{"formula": "NpCo2", "sg": "Fd-3m", "case": "neutral Np vacancy, 24-atom cell", "xc": "PBEsol", "remark": "doubtful", "near-Fermi-level density of states (DOS, window half-width ≈ 0.4 eV) [states/eV per atom]": 2.001, "spin polarisation in the vicinity of the Fermi level [%]": 57.94, "net spin magnetisation per cell [μB]": 12.38, "highest spin magnetic moment among all atomic sites [μB]": 2.668}
{"formula": "Pd4 Rh1", "sg": "C2/m, monoclinic", "xc": "HISS", "remark": "doubtful: a missing or small moment may come from starting with too little spin, or none", "near-Fermi-level density of states (DOS, window half-width ≈ 0.4 eV) [states/eV per atom]": 1.012}
{"formula": "TiAl5", "sg": "C2/m", "case": "Ga substituting for Al (site 1 of 3), 1 in 30", "xc": "HSE12s", "near-Fermi-level density of states (DOS, window half-width ≈ 0.4 eV) [states/eV per atom]": 0.481}
{"formula": "B3 C1 V3", "sg": "Cmcm, orthorhombic", "xc": "r2SCAN+D3(BJ)", "near-Fermi-level density of states (DOS, window half-width ≈ 0.4 eV) [states/eV per atom]": 0.388}